Computed values

PBEsol run on ordered GaTe₀.₅Se₀.₅, two-dimensional (2D) nanosheet, uniaxially strained in-plane by +2%, normal to a shortest lattice vector (remark: doubtful) finished: ionization potential (IP) = 5.45 eV
PBEsol run on Ba2BiVO6 [P4/mmm] finished: electronic density of states near the Fermi level (within about 0.2 eV) = 0.228 states/eV per atom